First-principles data

Calculations on Hf$_{3}$Pt$_{2}$SSe$_{9}$ [P3m1] with rVV10 yield a shear modulus (Hill average) of 24.26 GPa, a Young's modulus (Hill average) of 60.29 GPa, an elastic constant C11 of 124.2 GPa, an elastic constant C12 of 31.60 GPa, an elastic constant C13 of 16.14 GPa and an elastic constant C33 of 37.65 GPa.

With GFN1-xTB (tight binding), we obtain for HgPb$_{3}$Se$_{3}$Te [R3m] an elastic constant C44 of 17.45 GPa, a Poisson's ratio (Hill average) of 0.295, a longitudinal speed of sound in a polycrystal of 2.530 km/s, a transverse speed of sound in a polycrystal of 1.364 km/s and an elastic Debye temperature of 147.0 K.